Simulation summary

Q: What does r2SCANh give for Ag8AlAs7Se16 (space group P-1) (spin-unpolarized)?
A: The computed band-gap energy is 1.00 eV.